DFT results

With LDA, we obtain for the (11-20) surface of InGa2As2Sb [P3m1] (6.4 Å film) (remark: doubtful: it includes the strain energy of another functional's geometry) a surface energy of 0.60 J/m2.